[DFT-r2SCAN] Si2N2O (space group Cmc21), Cr on Si's site, net spin 3 μB at charge -3 and 4 μB at charge -4 (remark: one charge is never the lowest (negative U); the same atoms are lower as another defect; the spin is unsure; an unsure charge correction; one charge would lose its carrier to a band; such energies were too low in their lab check): Franck-Condon photoionization energy for electron release from charge -4 = 0.77 eV, vertical optical emission energy, defect to valence band, charge -4 before capture = 4.86 eV
[r2SCAN+rVV10] short-circuited HfN(111)/Pca2_1-ZrO2(001)/HfN(111) heterostructure with each electrode terminated by its N plane, 8 cation layers thick, rock-salt HfN strained to match the film, abrupt interfaces, single domain, polarization referenced to cubic fluorite, layers numbered from the interface the polarization points away from (remark: not checked against measurements; an electrode reconstructed): local cation–anion polar displacement normal to the interface at cation plane 2 = 0.30 angstrom, local cation–anion polar displacement normal to the interface at cation plane 3 = 0.31 angstrom, local cation–anion polar displacement normal to the interface at cation plane 4 = 0.31 angstrom, local cation–anion polar displacement normal to the interface at cation plane 5 = 0.32 angstrom, local cation–anion polar displacement normal to the interface at cation plane 6 = 0.33 angstrom, local cation–anion polar displacement normal to the interface at cation plane 7 = 0.32 angstrom
[r2SCAN with a full core hole] amorphous Ga-Zn-O with Ga:Zn = 1:1, O atom (neighbours Ga at 1.80 Å (which has 4 O), Zn at 1.94 Å (5 O), Zn at 1.96 Å (4 O)), quenched sample no. 2, free of defects, convolved with a 1 eV broadening function, energies calibrated on the observed peak of ZnO (remark: such values missed their lab check; a learned potential made the glass): O K-edge absorption onset at a cross section of 0.25 Mb = 532.12 eV, intensity-weighted mean energy of the O K-edge absorption (528–548 eV) = 538.77 eV, position of the 1st of 3 absorption peaks at the O K edge = 534.0 eV, O K-edge photoabsorption peak location (no. 2 of 3) = 539.8 eV, oxygen K-edge NEXAFS peak position (3rd peak out of 3) = 542.5 eV
[DFT-r2SCAN] amorphous In-Ga-O with In:Ga = 3:1, O atom (bonded to 3 In and 1 Ga; 3.96 Å from the defect) at interstitial H (charge -1; as H on metal; nearest metals Ga at 1.6 Å, In at 2.3 Å, In at 3.0 Å, Ga at 3.4 Å and In at 3.5 Å) (remark: not checked against measurements; a learned potential made the glass; usually not the lowest form at this charge; includes a lasting rearrangement of the glass; without the cell's charged background, about 0.2 eV higher per unit of positive charge; with the core hole its sign may differ): O 1s XPS binding energy shift (initial-state approximation) referenced to the mean of all O sites in the defect-free film = 0.21 eV, initial-state O 1s core-level binding energy shift relative to the same atom in the defect-free structure = -0.20 eV
[DFT-r2SCAN] a-In–Ga–Zn–O with cation ratio In:Ga:Zn = 1:3:6, O atom (bonded to 4 Zn; 3.11 Å from the defect) at an O vacancy holding one H (charge -1; as H on metal; the missing O was bonded to 1 Ga and 2 Zn; nearest metals Ga at 1.8 Å, Zn at 1.9 Å, Zn at 2.5 Å, Ga at 2.9 Å and Zn at 3.4 Å) (remark: such values missed their lab check; a learned potential made the glass; it may ionize in a larger cell; metals trap two of the electrons, and in HSE06 such forms are almost never as stable as charge +1): C_Q(¹⁷O) = -2.36 MHz, asymmetry parameter of the nuclear quadrupole interaction = 0.13
[PBEsol on HSE06 geometries] cubic yttrium(III) oxide, N_O-Hf_Y pair, charge +1, spin 1/2, on the Y site with 6 O at a mean 2.28 Å, about C1 symmetry, nucleus: Y with 5 O at 2.21 to 2.31 Å and 1 N at 2.50 Å, 2.5 Å from the atom with the most spin (remark: the isotropic part lacks core polarization): isotropic HFCC of ⁸⁹Y = -10.2 MHz, axial component b of the ⁸⁹Y hyperfine tensor (where A∥ = a + 2b) = -5.56 MHz
[PBEsol on r2SCAN geometries] CoSi2 (space group Fm-3m), interstitial Fe (remark: not checked against measurements): dissolution energy of Fe, referenced to bulk Fe = -0.98 eV
[r2SCAN ΔSCF] amorphous In-Zn oxide (In:Zn = 1:2), Zn atom (neighbours O at 1.92, 1.95, 1.96 and 2.07 Å; nearest metal Zn at 2.64 Å), defect-free, quenched sample 5 (remark: not checked against measurements; a learned potential made the glass): Zn 2p chemical shift in binding energy, referenced to the average of all Zn sites in the defect-free film = 0.01 eV
[HSE06 ΔSCF on r2SCAN+rVV10 geometries] bare Si(100) slab with p(2×2) dimer buckling, O atom (bonded to H and C) of intact adsorbed phenol, adsorbed at a surface density of 0.85 × 10¹⁴ per cm²: O 1s core-level binding energy (CLBE, from the surface's pre-adsorption vacuum level, aligned to one measured peak) = 538.30 eV
[DFT-r2SCAN] alpha-quartz silicon dioxide, Hf_Si-F_O pair, total magnetic moment 0 μB for q = +1 and 1 μB for q = 0, metastable configuration at q = +1 (remark: it has rearranged away from the named sites; one charge is never the lowest (negative U); such values missed their lab check): energy released on relaxing charge state +1 from the equilibrium geometry of charge state 0 to its own = 3.60 eV
[a mean-field microkinetic model on optB88-vdW//rev-vdW-DF2 (worse than guessing on published processes)] thermal ALD of Cu on Cu(111) from [Cu(iPrNC(CH3)NiPr)]2 and N2H4, in that order, doses: 10 Pa for 2 s then 100 Pa for 10 s, with 5 s purges, iPr-amd: N,N'-diisopropylacetamidinate (remark: this model missed its lab check; the precursor already loosens a ligand as it lands; the model has no sink for the precursor's carbon, so any that stays limits growth; unlimited, CVD-like growth from an endless supply of gas, with solid C favoured): net Cu growth per cycle at 400 °C = 55000 atoms/nm²
[DFT-r2SCAN] V2N (space group P-31m), Ge migration by the interstitial mechanism (remark: not checked against measurements): migration barrier within the (001) plane = 2.08 eV, barrier to long-range 3D migration = 2.88 eV, solution energy at the highest saddle point, relative to bulk Ge = 6.95 eV
[BEEF-vdW on rescaled rev-vdW-DF2 geometries] single Ta_Co substitutional defect in the first atomic layer of ferromagnetic Co(0001) (remark: the same calculation in rev-vdW-DF2 missed its lab check on pure metals): substitution energy ΔE_sub (Ta source: solid Ta, Co sink: bulk ferromagnetic Co) = 0.25 eV, segregation energy E_seg with respect to the same type of site at a depth of 4.0 Å (negative if this site is favoured) = 0.10 eV
[ωB97M-V/SMD//B3LYP-D4 with no outer waters] [Hf(C2O4)2(OH)2(H2O)]2- in aqueous media, pentagonal bipyramidal, singlet, ligand bound by 4 carboxyl O; ligand, in any protonation state: oxalate: ε_HOMO = -9.791 eV, E_LUMO (possibly a diffuse state) = 0.819 eV, implicit-solvent free energy of solvation = -781.5 kJ/mol, μ about the COM = 15.09 D
[DFT-HSE06] hexagonal lanthanum(III) oxide (space group P-3m1), point defect Cu_La, charge -1, spin 1/2, about Cs symmetry, nucleus: Cu with 4 O at 1.93 to 2.12 Å and 2 La at 3.20 Å, part of the defect and with the most spin (remark: transition-metal guests' couplings missed their lab check; much of the isotropic part may be the PAW potential's error; the orbital term is left out, and may be large): principal value of A(⁶³Cu) closest to zero = 3.36 MHz, principal copper-63 hyperfine component of intermediate magnitude = -66.8 MHz, largest-magnitude principal ⁶³Cu HFCC = -823 MHz, core-polarization contribution to the isotropic hyperfine coupling constant of ⁶³Cu = -210 MHz
[r2SCAN+rVV10] a bilayer of GaSe-type GaInS2 (S-In-Ga-S from the bottom) on SnS2 in AbC AccA stacking, sites lettered from the bottom, anions in capitals, strained to a common lattice (remark: not checked against measurements): computed VBM–CBM gap = 1.55 eV
[PBE0-D3(BJ)//ωB97X-D3(BJ)] gas-phase ligand exchange Ru(acac)3 + BH3 → RuH(acac)2 + BH2OC(CH3)(CHC(CH3)(O)), acac: acetylacetonate (remark: not checked against measurements): ΔH_rxn at 298 K = -90.8 kJ/mol
[DFT-r2SCAN] amorphous In-Ga-O with In:Ga = 1:2, O atom (bonded to 2 In and 1 Ga; 2.85 Å from the defect) at an O vacancy with one H 2.3 Å away (charge -1; as H on metal; the missing O was bonded to 1 In and 3 Ga; the metals nearest to the vacant site are Ga at 1.6 Å, Ga at 1.7 Å, Ga at 2.3 Å, In at 2.7 Å and Ga at 3.3 Å) (remark: such values missed their lab check; a learned potential made the glass; metals trap two of the electrons, and in HSE06 such forms are almost never as stable as charge +1): C_Q(¹⁷O) = 4.99 MHz, asymmetry parameter of the nuclear quadrupole interaction = 0.11
[rev-vdW-DF2 with spin-orbit coupling] a bilayer of ZrSSe (Se-Zr-S from the bottom) on ZrSSe (S-Zr-Se from the bottom) in AbC AcB stacking, sites lettered from the bottom, anions in capitals (remark: not checked against measurements): difference in mean electrostatic potential at the atomic sites (upper layer minus lower) = 79.3 mV
[RPBE//r2SCAN+rVV10] amorphous Ta2O5 surface with an OH density of 4.7 nm⁻², etch step *Ta + *OH + HCl(g) → *Ta-Cl + H2O(g) (HCl turning OH into H2O), 1.27 nm² supercell (remark: not checked against measurements; a barrierless path may exist; a better way to the gas may need less; a higher saddle may lie on the way; one patch of a glass that a learned potential made; the saddle covers only a later part of the step; the surface is metastable, as it has a lower form): largest cumulative energy rise from any state to a later one on the reaction and desorption pathway = 1.17 eV
[LAK on r2SCAN geometries] a-In–Ga–Zn–O with cation ratio In:Ga:Zn = 4:1:1, O atom (bonded to 2 In and 1 Ga; to 3 In and 1 Ga without the defect; 3.48 Å from the defect) at an O vacancy holding one H (charge -1; as H on metal; the missing O was bonded to 4 In; nearest metals In at 1.8 Å, In at 2.1 Å, In at 2.5 Å, In at 2.5 Å and Ga at 3.4 Å) (remark: such values missed their lab check; a learned potential made the glass; it may ionize in a larger cell; metals trap two of the electrons, and in HSE06 such forms are almost never as stable as charge +1): C_Q(¹⁷O) = 3.62 MHz
[binary-encounter-Bethe (BEB) theory on G0W0 levels//ωB97X-D3(BJ)] gaseous AsMe2(NEtMe), name: (ethylmethylamino)dimethylarsine (remark: not checked against measurements): electron kinetic energy at the ionisation cross-section peak (E_peak) = 70 eV
[ωB97M-V/SMD//B3LYP-D4] oxidation of the Si-Si bond of cluster-model SiGe, Si(OH)3-Si(SiH3)(GeH3)2, by the HO2⁻ ion in water, stepwise oxidation mechanism, 3 additional explicit waters, etchant concentration 1 mol/L (remark: this method missed its lab check): reactant-complex free energy at 25 °C, referenced to the free reactants = -18.6 kJ/mol, Gibbs free energy of the first transition state (Si-O bond formation and H transfer) relative to the separated reactants at 25 °C = 16.0 kJ/mol, free energy ΔG of the reaction intermediate referenced to infinitely separated reactants (adduct, 25 °C) = -8.4 kJ/mol, second transition-state free energy at 25 °C for silicon–oxygen bond formation with hydrogen transfer and cleavage of the Si–Si and O–O bonds, referenced to infinitely separated reactants = 16.4 kJ/mol, product-complex free energy at 25 °C, referenced to the free reactants = -527.4 kJ/mol
[DFT-PBEsol] interstitial B in a stack of amorphous Al2O3 between Ru(0001) electrodes, 1.5 Å from the electrode's outer plane at interface 1, 10.5×10¹³ per cm² (remark: one site in one model): number of electrons transferred from the defect to the electrode (Bader) = 0.84, qB(B), the net Bader charge = 1.46 e
[DFT-r2SCAN] molybdenum (Mo) (space group Im-3m), substitutional Al-P pair (both on Mo sites), 108-atom host supercell: Al–P distance in the lowest-energy configuration found = 5.22 angstrom
[optB86b-vdW] a 6-layer stack of MoS2 in AbA BcB AbA CaC AbA BcB stacking, sites lettered from the bottom, anions in capitals (remark: not checked against measurements): in-plane lattice constant held at the single-layer value = 3.161 angstrom, electrostatic potential jump from the vacuum below to the vacuum above = -59.1 mV, out-of-plane 2D polarization (positive upward) = -0.523 pC/m
[harmonic transition-state theory on rev-vdW-DF2] reaction MoCp2* + H* → Mo(Cp)* + CpH* on Si-terminated hexagonal MoSi2(10-11) (remark: this method missed its lab check on barriers; the path may rise further; only an estimate, as no saddle converged): common logarithm of the rate constant of the back reaction in s⁻¹ per site, at 300 °C and unit coverages = -1.4
[DFT-r2SCAN] amorphous In-Ga-Zn oxide (In:Ga:Zn = 1:2:1), O atom (bonded to 2 In, 1 Ga and 1 Zn; 3.12 Å from the defect) at an O vacancy (charge 0; the missing O was bonded to 2 Ga and 1 Zn; nearest metals Zn at 1.6 Å, Ga at 1.7 Å, Ga at 2.3 Å, Ga at 2.8 Å and Zn at 3.7 Å) (remark: not checked against measurements; a learned potential made the glass; with the core hole its sign may differ): O 1s XPS binding energy shift (initial-state approximation) referenced to the mean of all O sites in the defect-free film = -0.17 eV, initial-state O 1s core-level binding energy shift relative to the same atom in the defect-free structure = -0.03 eV
[r2SCAN+rVV10//rev-vdW-DF2] HF* → F* + H* on Si-terminated C54 TiSi2(111) with 15.4 F/nm² precoverage, supercell area of 1.36 nm² (remark: the same calculation in rev-vdW-DF2 missed its lab check on clean surfaces' barriers; the layer has a lower arrangement that the search missed; the surface itself rearranges; counts from the reactant's rearranged layer; may include a further rebuilding of the surface): transition-state energy relative to the gas-phase reactant = 0.12 eV, ΔEa,app (covered − clean), with gas-phase reference states = 0.07 eV
[r2SCAN+rVV10] antipolar orthorhombic (Pbca) HfO2 with Ca on 6.25% of the cation sites and compensating vacancies on 3.12% of the O sites, clamped to the polar phase's (001) plane at 0% biaxial strain, in its own lowest orientation, one quasi-random Hf30Ca2O62 cell: Bader charge of Ca (average) = 1.59 e, Bader charge of Hf (average) = 2.72 e, Bader charge of O (average) = -1.37 e
[PBEsol on HSE06 geometries] GaN(0001)–HfO2 interface structure, Ga dangling bond (backed by three N) (charge 0; spin moment 1 μB; 0.7 Å into the GaN from the interface at the Ga face (0001) of GaN; nearest its centre are Ga at 0.0 Å, N at 2.0 Å and N at 2.0 Å) in a stack (remark: atoms' shifts narrowly missed their lab check; one small model of the interface): defect-induced O 1s core-level binding-energy shift without final-state effects, for an individual atom 3.4 Å from the defect centre = 0.04 eV, defect-induced O 1s core-level binding-energy shift without final-state effects, for an individual atom 3.6 Å from the defect centre = 0.02 eV, defect-induced O 1s core-level binding-energy shift without final-state effects, for an individual atom 3.7 Å from the defect centre = 0.01 eV
[RPBE] isolated Zr atom adsorbed at the B-type ledge of Au(111) (triangular microfacet geometry) (remark: the same calculation in r2SCAN+rVV10 missed its lab check on barriers): Ea for hopping on the upper terrace = 0.087 eV